{"compound": "uncovered (0001) face of ruthenium", "system": "surface Ru atom (bonded to 9 Ru, and to Mo of the adsorbate; 0.1 Å above the adsorbate-free surface's top heavy atom; one of 2 alike) beside the adsorbed product of the step MoCl3* → MoCl2* + Cl* (earlier: MoCl5 dissociates at its bond to Cl, then the fragment gives Cl to the face), surface concentration Γ = 0.99 nm⁻²", "method": "r²SCAN+rVV10", "remark": "the product may have lower forms", "lower end of the Ru–Ru bond-length range [Å]": 2.60, "max. Ru-Ru bond distance [Å]": 2.91, "surface–adsorbate Ru–Mo bond length [Å]": 2.26}